Computed values

Crystal; Symmetry; System; Theory; Remark; ⁷⁵As nuclear quadrupole coupling constant [MHz]; Voronoi atomic spin population ρ [electrons]
zinc-blende GaAs; F-43m; O on As's site next to Sn on Ga's site, charge +1, spin 1/2, about C3v symmetry, nucleus: As with 4 Ga at 2.45 to 2.46 Å, 6.26 Å from the atom with the most spin, mean of 3 alike; r2SCAN on HSE06 geometries; this charge is never the stable one; 7.07; 0.022